Simulation summary

## BiTh2TaO8 [No. 121]
r2SCAN results
D_calc: 9.50 g/cm³
energy above the convex hull of competing phases: 93 meV atom⁻¹
cohesive energy: 6.95 eV per atom

## ScSeCl [Pmmn]
r2SCAN+D4 results
D_calc: 3.54 g/cm³
energy above the convex hull of competing phases: 13 meV atom⁻¹

## Sr6Mg13Sb13 [No. 147]
r2SCAN results
D_calc: 4.09 g/cm³
energy above the convex hull of competing phases: 30 meV atom⁻¹
cohesive energy: 2.95 eV per atom
density of states at the Fermi level: 0.21 per eV per atom

## La2BiS [No. 166]
r2SCAN+rVV10 results
D_calc: 7.06 g/cm³
energy above the convex hull of competing phases: 68 meV atom⁻¹
cohesive energy: 5.34 eV per atom
density of states at the Fermi level: 0.51 per eV per atom

## Sc6Al4N3 [No. 12]
r2SCAN results
D_calc: 3.45 g/cm³
energy above the convex hull of competing phases: 112 meV atom⁻¹
cohesive energy: 5.25 eV per atom
density of states at the Fermi level: 0.42 per eV per atom

## UNi2Zn3 [No. 44]
r2SCAN results
D_calc: 10.19 g/cm³
energy above the convex hull of competing phases: 63 meV atom⁻¹
cohesive energy: 3.37 eV per atom
density of states at the Fermi level: 0.20 per eV per atom

## In2TeSe4 [C2/m]
r2SCAN+rVV10 results
D_calc: 5.57 g/cm³
cohesive energy: 3.13 eV per atom

## LaRuSiH [P4/nmm]
r2SCAN results
D_calc: 6.55 g/cm³
cohesive energy: 5.17 eV per atom
density of states at the Fermi level: 0.286 per eV per atom

## Y2Mn2B7C [Pmc21]
r2SCAN results
D_calc: 5.42 g/cm³
energy above the convex hull of competing phases: 55 meV atom⁻¹
cohesive energy: 6.03 eV per atom
density of states at the Fermi level: 0.16 per eV per atom

## Ag8Ru8O27 [Pm]
r2SCAN results
D_calc: 6.82 g/cm³
energy above the convex hull of competing phases: 23 meV atom⁻¹
cohesive energy: 4.22 eV per atom
density of states at the Fermi level: 0.34 per eV per atom

## Ni5Zn6Ga2 [I-43m]
r2SCAN results
D_calc: 8.55 g/cm³
energy above the convex hull of competing phases: 56 meV atom⁻¹
cohesive energy: 3.14 eV per atom
density of states at the Fermi level: 0.54 per eV per atom

## K4PtSn9 [No. 107]
r2SCAN+rVV10 results
D_calc: 4.56 g/cm³
energy above the convex hull of competing phases: 45 meV atom⁻¹
cohesive energy: 3.21 eV per atom